crystal  symmetry  theory  result
orthorhombic Cd<sub>2</sub>S<sub>3</sub>Sn<sub>4</sub>Te<sub>3</sub>  Amm2, No. 38  r2SCAN  average distance d<sub>avg</sub> from Te to the 6 nearest atoms 3.069 Å
Pb2SnSTeSe  Cm, #8  PBEsol  average distance d<sub>avg</sub> from Te to the 6 nearest atoms 3.150 Å; average distance d<sub>avg</sub> from Se to the 6 nearest atoms 3.072 Å
monoclinic Pb<sub>4</sub>Se<sub>3</sub>Sr<sub>2</sub>Te<sub>3</sub>  C2/m, No. 12  HSE06  average distance d<sub>avg</sub> from Te to the 6 nearest atoms 3.248 Å; average distance d<sub>avg</sub> from Se to the 6 nearest atoms 3.165 Å
monoclinic SeTeZr  Cm, No. 8  PBEsol  average distance d<sub>avg</sub> from Te to the 6 nearest atoms 3.030 Å; average distance d<sub>avg</sub> from Se to the 6 nearest atoms 2.969 Å